Cd2Hg6S7Se (space group Cm) | LAK (remark: doubtful: it includes the strain energy of another functional's geometry) | ΔEf -0.3 eV/atom